First-principles data

r²SCAN run on CuAu-type NaBi(110) slab, t_film = 14.4 Å finished: work function Φ = 3.07 eV
HSE06 run on YScN₂, thin (110)-oriented layer, ~10 Å thick ({100} of the parent cubic lattice), outermost Y replaced by Ga finished: theoretical direct gap Eg,dir = 0.933 eV
r²SCAN run on ordered Ge₀.₅Si₀.₅O₂(100) slab in Pmn2₁, t_film = 8.3 Å finished: CBM depth below vacuum = 5.50 eV
PBEsol run on MoS₂, neutral missing Mo atom (VMo) in a sheet, in-plane biaxial strain ε = +1.2%, 36-atom cell, S-rich limit finished: E_form = 4.68 eV
SevenNet-0 (machine-learned potential) run on Sr₂Ca₄SnGeO₂ in Cmmm finished: bulk elastic modulus = 50 GPa
PBE run on InCu₃O₂ in R3̄m, Mn atom occupying an In lattice site (MnIn), 1 out of 4 finished: total magnetic moment per cell = 4.096 Bohr magnetons, maximum atom-resolved spin moment = 3.829 Bohr magnetons
PBE+D3(BJ) run on ordered Ta₂Se₀.₅S₀.₅ in P4mm, free-standing 2D crystal, 1-layer finished: theoretical VBM–CBM gap = 0.00 eV
PBE run on ScCuS2 in P3m1, neutral Sc vacancy, 36-atom cell, from the pure elements finished: E_form = 6.09 eV